## amorphous In-Ga-Zn oxide (In:Ga:Zn = 1:3:6), Zn atom (neighbours O at 1.92, 1.92 and 2.07 Å; H at 1.68 Å; nearest metal Zn at 2.67 Å; 1.68 Å from the defect) at interstitial H (charge -1; as H on metal; nearest metals Zn at 1.7 Å, Zn at 1.7 Å, Zn at 3.1 Å, Zn at 3.1 Å and Zn at 3.3 Å)
r2SCAN ΔSCF results
remark: not checked against measurements; a learned potential made the glass; usually not the lowest form at this charge; without the cell's charged background, about 0.2 eV higher per unit of positive charge
Zn 2p BE shift vs. mean Zn BE of the defect-free film: -0.10 eV

## amorphous phase of In-Ga-Zn-O with 4:1:1 cation stoichiometry, O atom (bonded to 4 In; 3.23 Å from the defect) at an O vacancy (charge 0; the missing O was bonded to 4 In; nearest metals In at 1.9 Å, In at 2.2 Å, In at 2.3 Å, In at 2.7 Å and In at 3.9 Å)
LAK on r2SCAN geometries results
remark: such values missed their lab check; a learned potential made the glass
C_Q(¹⁷O): 1.38 MHz

## amorphous InGaZnO4, Zn atom (bonded to 4 O; 3.75 Å from the defect) at an O vacancy (charge +2; the missing O was bonded to 1 In and 2 Zn; nearest metals Zn at 2.0 Å, In at 2.2 Å, Zn at 2.4 Å, Ga at 2.7 Å and Ga at 2.7 Å)
r2SCAN meta-GGA results
remark: not checked against measurements; a learned potential made the glass; without the cell's charged background, about 0.2 eV higher per unit of positive charge; with the core hole its sign may differ
initial-state contribution to the Zn 1s binding energy shift from the average over Zn atoms in the defect-free film: -0.06 eV
change in the atom's initial-state Zn 1s binding energy on introducing the defect: -0.17 eV

## baddeleyite-type hafnium dioxide, complex formed by a Mg-on-Hf substitution and a S-on-O substitution (MgHf–SO), charge -1, spin 1/2, on the O site with 3 Hf at a mean 2.08 Å, about C1 symmetry, nucleus: S with 1 O at 2.31 Å, 1 Mg at 2.36 Å and 3 Hf at 2.47 to 2.88 Å, part of the defect and with the most spin
r2SCAN on HSE06 geometries results
remark: this charge is never the stable one
³³S nuclear quadrupole coupling constant: -32.1 MHz
N↑ − N↓ in the atom's Voronoi cell: 0.479 electrons

## gaseous Pd(MeCp)(allyl), name: (allyl)(methylcyclopentadienyl)palladium
ωB97M-V//ωB97X-D3(BJ) results
change in cation energy upon geometry optimization from the neutral structure: -0.38 eV

## O at an interstitial site in amorphous In-Zn oxide (In:Zn = 5:1 at. ratio), at the position where it settles into a peroxide moiety at charge 0, one O bridging In atoms at 2.12 and 2.19 Å, the other bridging In atoms at 2.18 and 2.42 Å
HISS results
remark: a learned potential made the glass; not checked against measurements, and a related check on crystals missed; a single hole may be bound too weakly; one site in one model
effective two-electron correlation energy (U_eff): -1.67 eV

## reaction Ni(tmeda)Cl2(g) + 6 [AlH(CH3)2]2(g) → NiAl3(s) + 7 Al(CH3)3(g) + 2 Al(CH3)2Cl(g) + CH3N(CH3)CH2CH2NCH2(g) + 13/2 H2(g), tmeda: tetramethylethylenediamine
optB88-vdW//rev-vdW-DF2 results
remark: this method missed its lab check, putting depositions too far uphill
electronic contribution to the reaction energy: 2.22 eV
free energy change of the reaction at 200 °C, 1 bar of each gas: -5.43 eV
free energy change of the reaction at 300 °C, 1 bar of each gas: -6.85 eV
free energy change of the reaction at 400 °C, 1 bar of each gas: -8.28 eV

## gas-phase reaction CHCCHCCO → CHCCCCO + H
PBE0-D3(BJ) results
enthalpy of reaction at 298 K: 320.2 kJ/mol
Δ_rS(298 K, 1 bar): 113 J/(mol K)

## gas-phase reaction between MoI4 and SiF2 yielding the insertion product Mo(SiF2I)I3
collision theory for hard spheres 5 Å across results
remark: not checked against measurements; no saddle was found, and the real rate may be far lower; may be far slower at low pressure
log10 k_∞ at 100 °C (upper limit, k_∞ in cm³ molecule⁻¹ s⁻¹): -9.5
log10 k_∞ at 200 °C (upper limit, k_∞ in cm³ molecule⁻¹ s⁻¹): -9.5
log10 k_∞ at 300 °C (upper limit, k_∞ in cm³ molecule⁻¹ s⁻¹): -9.5
log10 k_∞ at 400 °C (upper limit, k_∞ in cm³ molecule⁻¹ s⁻¹): -9.4

## cubic magnesium aluminum oxide (MgAl2O4) (Fd-3m), spinel, shear system (111)[11-2], other stress components relaxed
r2SCAN meta-GGA results
true stress in shear at 1.4% strain: 1.07 GPa
true stress in shear at 3.5% strain: 2.55 GPa
true stress in shear at 7% strain: 4.73 GPa
true stress in shear at 10.5% strain: 6.50 GPa
true stress in shear at 14% strain: 7.84 GPa
true stress in shear at 17.5% strain: 8.87 GPa

## the product complex of the gas-phase protolysis WH(O)2Cl + H2 → WH2(O)2 + HCl, singlet
ωB97X-D3(BJ) results
separation of the hydrogen and chlorine atoms between which the reaction forms a bond: 1.29 angstrom
hydrogen-chlorine bond order from Mayer analysis for the bond that the reaction forms: 0.94

## bare diamond(100), with symmetric dimers (2×1), C atom (bonded to 3 H and C) of intact adsorbed acetic acid, adsorbed at a surface density of 0.99 × 10¹⁴ per cm²
PBEsol ΔSCF on r2SCAN+rVV10 geometries results
remark: not checked against measurements; a lower magnetic state wasn't used; at best metastable, as a reacted form is lower
ΔBE(C 1s) vs. C bonded to 3 H and C in AcOH(g): -1.81 eV

## gaseous Sb(NEtMe)2(OH), name: bis(ethylmethylamido)(hydroxo)antimony
ωB97M-V//ωB97X-D3(BJ) results
remark: not checked against measurements; the ion is at best metastable
electron affinity (adiabatic): -0.09 eV
vertical electron detachment energy of the anion: 1.40 eV

## HCOOH* dissociation to HCOO* and H* on Ru(0001) with 1.9 preadsorbed methylcyclopentadienyl groups per nm², slab area 1.59 × 10⁻¹⁴ cm² per cell
RPBE//rev-vdW-DF2 results
remark: not checked against measurements
reaction energy E_rxn, non-interacting separate adsorbates: -1.05 eV

## surface reaction Mo(PF3)6_ads → Mo(PF3)5_ads + PF3_ads on Mo(110) with a N precoverage of 4.6 × 10¹⁴ atoms/cm², slab area 1.75 × 10⁻¹⁴ cm² per cell
harmonic transition-state theory on r2SCAN+rVV10//rev-vdW-DF2 results
remark: the same calculation in rev-vdW-DF2 missed its lab check on clean surfaces' barriers; the layer rearranges into a higher form than its reference, and a lower one may exist; the search may have missed a lower arrangement of the layer; only an estimate, as no saddle converged
log10 of the forward rate coefficient in s⁻¹ at 200 °C: -8.3
log10 of the forward rate coefficient in s⁻¹ at 300 °C: -4.6
log10 of the forward rate coefficient in s⁻¹ at 400 °C: -2.0
log10 of the unblocked reaction probability per gas-surface encounter at 300 °C (no blocking by the layer): -15.9

## N_O near the a-Al2O3/a-In3GaZn2O8 interface, 2.4 Å from interface 1 in a-In3GaZn2O8, coordinated by 2 Ga and 1 Zn
TASK results
remark: one site in one model; a metastable level in HSE06; the glass itself may hold the carrier; includes a wider rearrangement of the stack; not converged with the cell's size; the same calculation in HSE06 missed its lab check
(+4/+3) charge transition level above the VBM of amorphous In3GaZn2O8: 0.55 eV
(+3/+2) charge transition level above the VBM of amorphous In3GaZn2O8: 1.25 eV
(+2/+1) charge transition level above the VBM of amorphous In3GaZn2O8: 1.56 eV
(+1/0) charge transition level above the VBM of amorphous In3GaZn2O8: 0.29 eV

## beta-trisilicon tetranitride (P63/m), complex formed by a C-on-N substitution and a C-on-Si substitution (CN–CSi), charge-state-specific ground-state geometry
r2SCAN meta-GGA results
remark: not checked against measurements
trace of the relaxation volume tensor for q = -1, E_F at the VBM: -1.4 Å³
V_rel (q = -1, E_F = CBM): -3.7 Å³
∂E^f/∂ε_biax, (001) plane, tensile ε > 0, q = -1, E_F = VBM: -80 meV/%
minimum ∂E_form/∂ε over orientations, uniaxial tension along [100] with lateral relaxation, charge state -1, Fermi level at E_v: -74 meV/%
maximum strain derivative of the defect formation energy over orientations, uniaxial tension along [100], charge state -1, Fermi level at the VBM: 43 meV/%

## wurtzite aluminium nitride, complex formed by a Ga-on-Al substitution and a S-on-N substitution (GaAl–SN), charge 0, spin 1/2, about Cs symmetry, nucleus: N with 4 Al at 1.86 to 1.90 Å, 3.21 Å from the atom with the most spin
HSE06 hybrid DFT results
isotropic hyperfine parameter A_iso of ¹⁴N: 23.2 MHz
dipolar hyperfine coupling T of ¹⁴N (A∥ = A_iso + 2T): 1.66 MHz
e²Qq/h (¹⁴N): -0.20 MHz
η: 0.24
N↑ − N↓ in the atom's Voronoi cell: 0.047 electrons
s-orbital spin population in the atom's PAW sphere: 0.007 electrons

## ordered Hf0.5Zr0.5O2 (Pc), Co-on-Hf substitution (CoHf), polar orthorhombic phase, Hf and Zr in alternate (001) planes, charge +1, spin 1, about C1 symmetry, nucleus: Co with 6 O at 1.85 to 1.95 Å, part of the defect and with the most spin
PBEsol on HSE06 geometries results
remark: transition-metal guests' couplings missed their lab check; a lower, rearranged state exists; the ground state is unsure; another electronic state than HSE06's; the orbital term is left out, and may be large
⁵⁹Co Fermi contact coupling constant: -84.2 MHz
b(⁵⁹Co) (defined by A_∥ = a + 2b): -57.7 MHz

## amorphous phase of In-Ga-Zn-O with 3:1:1 cation stoichiometry, Ga atom (bonded to 6 O; to 5 O without the defect; 2.45 Å from the defect) at an O vacancy holding two H (charge +2; as one H on metal and a hydroxyl; the missing O was bonded to 2 In and 1 Ga; nearest metals Ga at 1.7 Å, In at 2.3 Å, In at 2.9 Å, In at 3.3 Å and Zn at 3.4 Å)
r2SCAN meta-GGA results
remark: such values missed their lab check; a learned potential made the glass; includes a lasting rearrangement of the glass
⁷¹Ga C_Q: -22.5 MHz
quadrupole asymmetry parameter η: 0.81

## Ir(CH2CHCH2)2(CH2CHCH)_ads on iridium (100)
rev-vdW-DF2 results
q_Bader(ads): -0.20 e
adsorption-induced work function change at a coverage of one adsorbate per 1.86 nm²: -0.83 eV
ω_max of the adsorbate (harmonic): 3088 cm^-1

## reaction [Ir(H2O)6]³⁺ + C2H7NO ⇌ [Ir(C2H7NO)(H2O)4]³⁺ + 2 H2O in aqueous solution, ligand, in any protonation state: ethanolamine
ωB97M-V/C-PCM//B3LYP-D4 with no outer waters results
remark: the same calculation in ωB97M-V/SMD missed its lab check
log10 of the stability constant at 25 °C: 22.2

## amorphous phase of In-Ga-Zn-O with 1:2:1 cation stoichiometry, Zn atom (neighbours O at 1.93, 1.93, 2.07, 2.09 and 2.26 Å; nearest metal Ga at 2.93 Å; 2.7 Å from the defect) at interstitial H (charge +1; as a hydroxyl; nearest metals In at 2.6 Å, Zn at 2.7 Å, In at 2.8 Å, Zn at 2.9 Å and In at 3.0 Å)
r2SCAN ΔSCF results
remark: not checked against measurements; a learned potential made the glass; without the cell's charged background, about 0.2 eV higher per unit of positive charge
Zn 2p BE shift vs. mean Zn BE of the defect-free film: -0.11 eV

## ceria (cerium(IV) oxide), B-on-O substitution (BO)
r2SCAN with HSE06 band edges results
remark: a further charge may be stable
upper limit of the stable charge-state range: 5 e
lower limit of the stable charge states: 4 e

## the reaction cyclo[C(O)CCH2CHCHCCHCH]* + O* → cyclo[C(O)CCHCHCHCCHCH]* + OH* on Rh(100)
harmonic transition-state theory on RPBE//rev-vdW-DF2 results
log10 of the forward rate coefficient in s⁻¹ per surface site at 200 °C, for unit coverages of the reactants: 5.3
log10 of the forward rate coefficient in s⁻¹ per surface site at 300 °C, for unit coverages of the reactants: 6.6
log10 of the forward rate coefficient in s⁻¹ per surface site at 400 °C, for unit coverages of the reactants: 7.6
log10 of the reverse rate constant in s⁻¹ at 300 °C, per site at unit coverages: 5.2

## gaseous GaMe(O2CH), name: (formato)(methyl)gallium
binary-encounter-Bethe (BEB) theory on G0W0 levels//ωB97X-D3(BJ) results
remark: not checked against measurements
electron impact energy at maximum σ_ion: 84 eV

## amorphous phase of In-Ga-Zn-O with 3:2:1 cation stoichiometry, O atom (bonded to 3 Ga at 1.84 to 2.00 Å), quenched, defect-free, sample ID 3
HSE06 on r2SCAN geometries results
remark: such values missed their lab check; a learned potential made the glass
C_Q(¹⁷O): 5.67 MHz

## monoclinic zirconium oxide (P21/c), complex formed by a Cl-on-O substitution and a N-on-O substitution (ClO–NO), charge -1, spin 1/2, on the O site with 4 Zr at a mean 2.21 Å and the O site with 3 Zr at a mean 2.09 Å, about C1 symmetry, nucleus: Zr with 7 O at 2.06 to 2.28 Å, 3.11 Å from the atom with the most spin
HSE06 hybrid DFT results
remark: hardly checked against measurements for such a metal; the orbital term is left out, and may be large; the isotropic part lacks core polarization
axial hyperfine parameter b of ⁹¹Zr (defined by A∥ = a + 2b): -6.81 MHz

## N-doped Pca2₁ Hf0.5Zr0.5O2 with N substituting on 3.12% of the anion sublattice and compensating O vacancies on 1.56% of O sites, coherently strained (111) film, +2% biaxial, disorder represented by one Hf16Zr16O61N2 quasirandom cell, single ferroelectric domain, 1-axis long, 3-axis parallel to the fluorite-referenced polarization
DFT (PBEsol) results
remark: not checked against measurements
stiffness matrix element C11: 308 GPa
stiffness matrix element C22: 361 GPa
stiffness matrix element C33: 369 GPa
stiffness matrix element C23: 115 GPa
stiffness matrix element C13: 87 GPa
stiffness matrix element C12: 111 GPa

## rutile stannic oxide (P42/mnm), complex formed by an Al-on-Sn substitution and a Nb-on-Sn substitution (AlSn–NbSn), charge +1, spin 1/2, about Cs symmetry, nucleus: Sn with 6 O at 2.03 to 2.25 Å, 2.25 Å from the atom with the most spin
HSE06 hybrid DFT results
remark: the isotropic part lacks core polarization
smallest-magnitude ¹¹⁹Sn A-tensor principal component: 73.8 MHz
intermediate-magnitude principal value of the ¹¹⁹Sn hyperfine tensor: 78.1 MHz
largest-magnitude principal value of the ¹¹⁹Sn hyperfine tensor: 92.8 MHz

## gaseous WCl5(NEt2), name: pentachloro(diethylamido)tungsten
B2GP-PLYP-D3(BJ)//ωB97X-D3(BJ) results
remark: not checked against measurements; the ion is at best metastable
IP_ad: 8.70 eV

## hexagonal moly disilicide (MoSi2) (P6222), cleavage fracture on (10-11) planes, C40 structure, split-layer cut (one plane's atoms distributed over both sides), symmetric Si termination
r2SCAN meta-GGA results
remark: treated as a metal, though r2SCAN gives it a small gap; this cut was chosen for its relaxed work, and a flat one may break fewer bonds
dangling-bond density of the as-cut surface: 56.8 per nm²